bare W(110) substrate, ordered monolayer of the alcohol C18H38O (R-OH → RO* + ½ H2, R = octadecyl), coverage 4.04 molecules nm⁻², 2 per surface cell by BEEF-vdW on rev-vdW-DF2 geometries (remark: not checked against measurements) → energy change per molecule on reaction of the gas with the uncoated surface (negative if energy is released) -2.31 eV, work function of the unfunctionalized surface 5.07 eV